First-principles data

ZrTaSi [Pnma] was studied in r2SCAN (remark: −2.46 eV on another face), where its adsorption energy of OH by r2SCAN equals -2.743 eV.